Mn-Fe-Pd-Ni compound MnFe2PdNi2 [P4/mmm], (110)-oriented surface, 7.4 Å thick film | r2SCAN meta-GGA | mean NN distance: 2.453 angstrom | extent of the slab's atomic coordinates along the surface normal: 6.208 angstrom | shortest interatomic contact: 2.381 angstrom